Task: estimate the r²SCAN+rVV10 result for GeMnNO (P4/nmm, no. 129).
Answer: opaque-surface solar absorptance α_sol 72 %, light transmittance τv of a 10 nm layer 51 %, spectral width of the hyperbolic regime 0.00 eV and absorptive part ε2 of the interband dielectric function averaged from 800 to 2500 nm 4.0

Q: What does r2SCAN meta-GGA give for CrGaRuTi (F-43m, no. 216)?
A: The opaque-surface solar absorptance α_sol is 47 %, the light transmittance τv of a 10 nm layer is 19 % and the absorptive part ε2 of the interband dielectric function averaged from 800 to 2500 nm is 12.

Task: estimate the r²SCAN+rVV10 result for AuCuSb2Sr2 (P-6m2, no. 187).
Answer: opaque-surface solar absorptance α_sol 57 %, light transmittance τv of a 10 nm layer 17 %, spectral width of the hyperbolic regime 0.00 eV and absorptive part ε2 of the interband dielectric function averaged from 800 to 2500 nm 4.2

Task: estimate the r2SCAN meta-GGA result for C2FSc3 (Immm, no. 71).
Answer: opaque-surface solar absorptance α_sol 65 %, light transmittance τv of a 10 nm layer 45 %, spectral width of the hyperbolic regime 0.00 eV and absorptive part ε2 of the interband dielectric function averaged from 800 to 2500 nm 9.5

Q: What does r2SCAN meta-GGA give for GaRhRuTi (F-43m, no. 216)?
A: The opaque-surface solar absorptance α_sol is 46 %, the light transmittance τv of a 10 nm layer is 18 % and the absorptive part ε2 of the interband dielectric function averaged from 800 to 2500 nm is 22.

Task: estimate the r²SCAN+U result for IrNiO4 (Cmmm, no. 65).
Answer: opaque-surface solar absorptance α_sol 61 %, light transmittance τv of a 10 nm layer 34 %, spectral width of the hyperbolic regime 0.28 eV and absorptive part ε2 of the interband dielectric function averaged from 800 to 2500 nm 13

Q: What does r²SCAN+rVV10 give for Au2SiTe3 (Imm2)?
A: The opaque-surface solar absorptance α_sol is 62 %, the light transmittance τv of a 10 nm layer is 41 %, the spectral width of the hyperbolic regime is 0.00 eV and the absorptive part ε2 of the interband dielectric function averaged from 800 to 2500 nm is 12.

Task: estimate the r²SCAN+rVV10 result for BaInSb (Pnma).
Answer: opaque-surface solar absorptance α_sol 57 %, light transmittance τv of a 10 nm layer 25 %, spectral width of the hyperbolic regime 0.00 eV and absorptive part ε2 of the interband dielectric function averaged from 800 to 2500 nm 8.3

Task: estimate the r²SCAN+rVV10 result for AsAu2Ba2P (P-6m2, no. 187).
Answer: opaque-surface solar absorptance α_sol 62 %, light transmittance τv of a 10 nm layer 28 %, spectral width of the hyperbolic regime 0.00 eV and absorptive part ε2 of the interband dielectric function averaged from 800 to 2500 nm 9.2

Q: What does r²SCAN+rVV10 give for Ba2Sc2Ge2O (I4/mmm)?
A: The opaque-surface solar absorptance α_sol is 59 %, the light transmittance τv of a 10 nm layer is 37 %, the spectral width of the hyperbolic regime is 0.00 eV and the absorptive part ε2 of the interband dielectric function averaged from 800 to 2500 nm is 15.

Task: estimate the r²SCAN+rVV10 result for MgSb2Sr (Pnma, no. 62).
Answer: opaque-surface solar absorptance α_sol 59 %, light transmittance τv of a 10 nm layer 49 %, spectral width of the hyperbolic regime 0.00 eV and absorptive part ε2 of the interband dielectric function averaged from 800 to 2500 nm 15

Q: What does r2SCAN meta-GGA give for Ag5ScSe4 (C2/m, no. 12)?
A: The opaque-surface solar absorptance α_sol is 63 %, the light transmittance τv of a 10 nm layer is 37 %, the spectral width of the hyperbolic regime is 0.00 eV and the absorptive part ε2 of the interband dielectric function averaged from 800 to 2500 nm is 6.2.

Q: What does r2SCAN meta-GGA give for AsCu3S2Se2 (C2, no. 5)?
A: The opaque-surface solar absorptance α_sol is 66 %, the light transmittance τv of a 10 nm layer is 48 %, the spectral width of the hyperbolic regime is 0.00 eV and the absorptive part ε2 of the interband dielectric function averaged from 800 to 2500 nm is 14.

Q: What does r2SCAN meta-GGA give for AgBa2GeSi2 (Fmmm, no. 69)?
A: The opaque-surface solar absorptance α_sol is 58 %, the light transmittance τv of a 10 nm layer is 30 %, the spectral width of the hyperbolic regime is 0.00 eV and the absorptive part ε2 of the interband dielectric function averaged from 800 to 2500 nm is 14.

Task: estimate the r2SCAN meta-GGA result for HfTcRhSn (F-43m).
Answer: opaque-surface solar absorptance α_sol 49 %, light transmittance τv of a 10 nm layer 19 % and absorptive part ε2 of the interband dielectric function averaged from 800 to 2500 nm 13

Task: estimate the r2SCAN meta-GGA result for Ba2C5Ca2Ni3 (C2/m, no. 12).
Answer: opaque-surface solar absorptance α_sol 63 %, light transmittance τv of a 10 nm layer 47 %, spectral width of the hyperbolic regime 0.00 eV and absorptive part ε2 of the interband dielectric function averaged from 800 to 2500 nm 14